{"compound": "heterostructure of monolayer SnS2 on polar monolayer CuInP2Se6", "system": "√3×√3 supercell stacked on 1×1 with a 30° rotation, lattice mismatch taken up by the polar layer, whose dipole points away from the SnS2 on its side without Cu", "method": "r²SCAN+rVV10", "remark": "not checked against measurements", "energy of the SnS2 conduction band minimum minus that of the polar layer [eV]": -0.578, "lowest conduction-band energy of SnS2 referred to the vacuum on the polar-layer side of the heterostructure [eV]": -4.667}
{"compound": "stack of pseudomorphic Ge on Si(001)", "system": "at interface 2", "method": "hybrid DFT (HSE06)", "remark": "not checked against measurements", "conduction band offset (CBM of Si less that of Ge) [eV]": -0.28}